First-principles data

formula & space group & case & theory & result \\
\hline
IrPd$_{3}$Si$_{4}$Zr$_{2}$ & P$\bar{4}$m2 & - & PET-OMat-S (machine-learned potential) & bulk modulus B$_{0}$ 167 GPa \\
AuGe$_{4}$Rb$_{3}$ & Pmmn & lattice fixed to that of Cs$_{3}$AuGe$_{4}$ & hybrid DFT (HSE06) & theoretical minimum direct band gap 1.371 eV \\
Ga$_{2}$HfMgO$_{6}$ & R3 & - & HSE06+BSE & BSE refractive index at 589 nm 2.063 \\
RePd$_5$Sn & No. 123 & - & DFT (r2SCAN) & ρ$_{calc}$ 11.94 g/cc; average nearest-neighbor distance 2.735 Å; lattice parameter c 7.700 Å; mean Sn-site bond distance (CN = 8) 2.734 Å \\